Computed values

- orthorhombic AlGa$_{2}$As$_{3}$ (Imm2), +3% biaxial strain in the (001) plane: DFT (PBEsol) longest distance from Al to its first shell of neighbours 2.486 Å, strain normal to the (001) plane -2.985 %
- GaAlO3 (Pmn21), -0.5% biaxial strain in the (001) plane: DFT (PBEsol) longest distance from Al to its first shell of neighbours 1.805 Å, strain normal to the (001) plane -0.065 %
- orthorhombic aluminum niobate (Imm2), +1% biaxial strain in the (001) plane: DFT (PBE) longest distance from Al to its first shell of neighbours 1.968 Å, strain normal to the (001) plane -1.574 %
- Ta2GaAl (Pmmm): DFT (PBEsol) longest distance from Al to its first shell of neighbours 2.862 Å
- Ga3AlN4 (Amm2): DFT (PBEsol) longest distance from Al to its first shell of neighbours 1.907 Å
- Be5Fe2Al4 (C2/m), -2.4% biaxial strain in the (001) plane: DFT (PBE) longest distance from Al to its first shell of neighbours 2.965 Å, strain normal to the (001) plane 1.164 %
- MoAl (Cmmm): r2SCAN meta-GGA longest distance from Al to its first shell of neighbours 3.279 Å
- monoclinic AlScIn$_{2}$N$_{4}$ (Pm), +2% biaxial strain in the (100) plane: DFT (PBEsol) longest distance from Al to its first shell of neighbours 2.024 Å, strain normal to the (100) plane -1.344 %
- monoclinic Al$_{2}$GaInAs$_{2}$Sb$_{2}$ (Pm), +2.4% biaxial strain in the (001) plane: r2SCAN meta-GGA longest distance from Al to its first shell of neighbours 2.663 Å, strain normal to the (001) plane -1.198 %
- monoclinic AlGaP$_{2}$ (Cm), -1.2% uniaxial strain along [010]: r2SCAN meta-GGA longest distance from Al to its first shell of neighbours 2.374 Å, mean transverse strain 0.260 %
- Ga4Al2PAs5 (Cm), +3% biaxial strain in the (100) plane: DFT (PBEsol) longest distance from Al to its first shell of neighbours 2.503 Å, strain normal to the (100) plane -1.390 %
- monoclinic Al$_{3}$Ga$_{2}$In$_{3}$P$_{8}$ (Cm), -0.75% biaxial strain in the (001) plane: r2SCAN meta-GGA longest distance from Al to its first shell of neighbours 2.420 Å, strain normal to the (001) plane 0.455 %
- orthorhombic cobalt aluminide (Pmm2), -0.75% uniaxial strain along [001]: DFT (PBE) longest distance from Al to its first shell of neighbours 3.093 Å
- monoclinic aluminum tantalate (C2/m), +1.5% uniaxial strain along [010]: DFT (PBE) longest distance from Al to its first shell of neighbours 1.991 Å, mean transverse strain -0.374 %
- Fe2AlB2 (Cmmm), +0.8% biaxial strain in the (001) plane: DFT (PBE) longest distance from Al to its first shell of neighbours 2.296 Å, strain normal to the (001) plane -0.632 %
- CuAl7 (C2/m), -1.2% biaxial strain in the (001) plane: r2SCAN meta-GGA longest distance from Al to its first shell of neighbours 2.835 Å, strain normal to the (001) plane 0.894 %